Ba₃Sb₄(130) (Fdd2) (outermost layer half a plane of Sb, subsurface half a plane of Sb, 2.5 Ba (out of 3 Ba) and Sb, from the bulk band edges) was studied in HSE06 hybrid DFT, where its electron affinity χ equals 2.70 eV.